Calculated properties

We ran our DFT code (r2SCAN) on 4H-SiC grown at T = 1600 °C with anion share 0.7 and doped with Al to 10^20.7 cm^-3 (remark: in holes, at the solubility limit) and found that its log10 of the doping limit per cm³ is 19.42.
We ran VASP (PBEsol) on aluminum-doped 4H-SiC with a doping concentration of 10^18.8 cm⁻³, grown at 1950 °C, an anion share of 0.4 and a hydrogen pressure of 10^−1 bar (remark: hydrogen from H2 or its compound with the anion, whichever gives it the lower chemical potential; in holes, at the solubility limit) and found that its log10 of the doping limit per cm³ is 20.34.
We ran VASP (PBEsol with hybrid band edges) on GaSe co-doped with 10^17.3 cm⁻³ Cd and 10^19.5 cm⁻³ Te and grown at 750 °C with an anion share of 1 (remark: in holes, at the solubility limit) and found that its log10 of the doping limit per cm³ is 16.39.
We ran our DFT code (r2SCAN) on CuAlO₂–CuGaO₂ alloy (50% CuGaO₂) doped with Mg to 10^20.7 cm⁻³, grown at 1100 °C, anion share 0.8, copper share 1 and a hydrogen partial pressure of 10^−2 bar, with a post-growth anneal at 600 °C (remark: hydrogen from H2 or its compound with the anion, whichever gives it the lower chemical potential; in holes, at the solubility limit) and found that its log10 of the doping limit per cm³ is 21.02.